Simulation summary

According to SevenNet-l3i5 (machine-learned potential), F6 Li1 Sb1 (R-3) has a volume of 16.2 Å^3/atom.
According to HSE06@PBE, HfSSe (P3m1) has a theoretical energy gap of 1.34 eV.